DFT results

* CuAu-ordered GaAlN2 (P-4m2), -3% uniaxial strain along [001]: PET-MAD-S 1.6+D3(BJ) (machine-learned potential) V/N 10.7 Å³ per atom
* TiMo2S6, two-dimensional crystal: GGA-PBEsol work function 5.74 eV